Calculated properties

InGaAlN3 [P3m1]; GGA-PBEsol; ΘD (elastic): 546.2 K